Formula	Space group	System	Functional	Remark	Result
hcp Rh (0001)	-	t_film = 10.8 Å	LDA	-	density of states within about 0.2 eV of the Fermi level 1.578 states/eV per atom
FeSb₂	Pnnm	-	PBEsol	-	density of states within about 0.2 eV of the Fermi level 0.871 states/eV per atom; spin polarisation near the Fermi level -65.96 %; largest spin moment on one atom 1.058 μB
4H-Ag (0001)	-	t_film = 7.0 Å	PBEsol	-	mean distance to the nearest neighbour 2.851 Å; distance between the film's outermost nuclei 4.637 Å; shortest distance between two atoms 2.851 Å
ferroelectric LiNbO3	R3c	(11-20) surface, 10.3 Å film	PET-MAD-S 1.6 (machine-learned potential)	-	surface energy 1.17 J/m²
BiSbTe₃	-	2D sheet	PBEsol	-	ionization potential 5.14 eV
TeCrO₆	Pm	2D sheet, 2-layer	PBE	doubtful	ionization potential 7.39 eV
NaBiF₄	R3̄m	Zn-on-Bi substitution, 1 out of 4	r²SCAN	-	substitution energy 2.14 eV
TaNbP2	P-6m2	(11-20) surface, 6.6 Å film	r²SCAN	-	work function 4.12 eV
Li5Cl3Br2	R-3m	S substituting for Br, 1 in 8	optB88-vdW	doubtful: the moment doesn't fit the electron count, so bands are partly filled on this k-mesh	net spin moment of the cell 0.778 μB; largest spin moment on one atom 0.498 μB
hexagonal perovskite BaVS₃	-	-	PBE	-	density of states within about 0.4 eV of the Fermi level 0.561 states/eV per atom; spin polarisation near the Fermi level 69.85 %; largest spin moment on one atom 0.858 μB
rutile SnO2	P42/mnm	(100) surface, 11.9 Å film	PBEsol	-	surface energy 1.28 J/m²
phenacite-type Ge₃N₄ (0001)	-	t_film = 6.2 Å	PBE	doubtful: it includes the strain energy of another functional's geometry	surface energy 1.85 J/m²
Y₃AlO₆	R3	-	PBEsol	-	theoretical widest gap near the Fermi level 4.571 eV; theoretical gap between filled and empty levels 4.571 eV
BiVO₄	P4/nbm	-	r²SCAN	-	energy of formation -2.06 eV per atom
InGaSeTe	P3m1	sheet, 2 layers	PBE+D3(BJ)	-	mean distance to the nearest neighbour 2.647 Å; height between the outermost atoms 13.34 Å; mean spacing of the layers 8.133 Å
PbGeSi6C6Sn2	Pm	-	PBE	-	energy of formation 0.38 eV per atom
Sn2S3Se	P3m1	Ga substituting for Sn (next to 6 S), under +1% of biaxial strain in the (0001) plane, 1 in 8	PBE+D3(BJ)	-	lattice constant a 3.746 Å; lattice constant c 11.18 Å; mean distance from the doped site to its 6 nearest neighbours 2.526 Å; change in volume per atom -3.987 %
AuCuSb	Pmm2	neutral antisite Au on the Cu sublattice (12-fold site), 24-atom simulation cell	PBEsol	-	density of states within about 0.4 eV of the Fermi level 0.343 states/eV per atom
Ga6P5N	Cm	-	PBEsol	-	bulk modulus 85 GPa
LaBC	I4mm	-	LDA+SOC	-	density of states within about 0.2 eV of the Fermi level 0.579 states/eV per atom; mean Fermi velocity 3.158 10⁵ m/s
PdNiGe (112̄0)	P3m1	t_film = 8.1 Å	PBE	-	density of states within about 0.2 eV of the Fermi level 0.749 states/eV per atom
In₄P₂AsSb	Cm	-	r²SCAN	-	theoretical band gap 0.00 eV
TiMoCo (010)	Ima2	t_film = 5.8 Å	LDA	doubtful: it includes the strain energy of another functional's geometry	surface energy 3.27 J/m²
Hg2MgSTe2	Imm2	(100) surface, 6.7 Å film	PBEsol	-	theoretical band gap 0.63 eV
PbCaH₄ (100)	Pmn2₁	t_film = 7.2 Å	r²SCAN	-	theoretical band gap 1.72 eV
Sn₂Ge₄TeSe₅	P1	-	PBEsol	-	volume 24.2 Å³ per atom
InAlPSb	R3m	-	LDA	-	density of states within about 0.4 eV of the Fermi level 0.103 states/eV per atom
PtNiAl₃	Cm	neutral vacant Pt site, -0.5% biaxial (112̄0) strain, 30-atom supercell, elemental reference states	PBEsol	-	defect formation energy 3.11 eV
SnO	Pmn2₁	F-on-O substitution, 12.5% F doping, -0.5% biaxial strain in the (010) plane	PBE+D3(BJ)	-	lattice constant a 3.334 Å; lattice constant b 5.706 Å; lattice constant c 3.848 Å; mean distance from the doped site to its 3 nearest neighbours 2.380 Å; change in volume per atom -0.487 %
MgZnO2	P-4m2	Al substituting for Mg, 1 in 8	PBE	-	lattice constant a 3.281 Å; lattice constant c 4.562 Å; mean distance from the doped site to its 4 nearest neighbours 1.814 Å; change in volume per atom 0.064 %
CoZnTe₂	R3m	-	PBEsol	-	volume 25.0 Å³ per atom
AlBSbP	I2₁2₁2₁	-	HSE06	doubtful: it includes the strain energy of another functional's geometry	energy of mixing from AlBSb2 and AlBP2 in the P-4m2 structure 40.02 meV/atom